First-principles data

Compound  Symmetry  Functional  Average electron effective mass [m_0]
BaZnO2 (barium zinc oxide)  P3_121  optB88-vdW  0.36